Simulation summary

ZrGa2 (space group Cmmm)
functional: r2SCAN meta-GGA
theoretical density: 7.20 g/cm3
decomposition energy (negative if stable): 26 meV atom⁻¹
cohesive energy of the solid: 4.40 eV per atom
total density of states (TDOS) at EF: 0.29 per eV per atom

AgTe2 (space group Pnnm)
functional: r2SCAN meta-GGA
theoretical density: 6.82 g/cm3
decomposition energy (negative if stable): 13 meV atom⁻¹
cohesive energy of the solid: 2.51 eV per atom
total density of states (TDOS) at EF: 0.49 per eV per atom

LiPdCuBe (space group #129)
functional: DFT (PBEsol)
theoretical density: 6.60 g/cm3
total density of states (TDOS) at EF: 0.27 per eV per atom

YRh3Si2 (space group #191)
functional: r2SCAN+rVV10
theoretical density: 7.98 g/cm3
decomposition energy (negative if stable): 49 meV atom⁻¹
cohesive energy of the solid: 6.32 eV per atom
total density of states (TDOS) at EF: 0.25 per eV per atom

CsLuO2 (space group R32)
functional: r2SCAN meta-GGA
theoretical density: 6.18 g/cm3
decomposition energy (negative if stable): 26 meV atom⁻¹
cohesive energy of the solid: 5.51 eV per atom
experimental value: CsLuO2 (phase not stated): density 7.8 g/cm³

GaSi3P (space group Pmn21)
functional: r2SCAN meta-GGA
theoretical density: 3.04 g/cm3
decomposition energy (negative if stable): 26 meV atom⁻¹
cohesive energy of the solid: 4.23 eV per atom

La2Os2I (space group #187)
functional: r2SCAN+rVV10
theoretical density: 9.09 g/cm3
decomposition energy (negative if stable): 14 meV atom⁻¹
cohesive energy of the solid: 6.08 eV per atom
total density of states (TDOS) at EF: 1.21 per eV per atom

CaAu (space group Pm-3m)
functional: r2SCAN meta-GGA
theoretical density: 8.40 g/cm3
decomposition energy (negative if stable): 38 meV atom⁻¹
cohesive energy of the solid: 3.57 eV per atom
total density of states (TDOS) at EF: 0.66 per eV per atom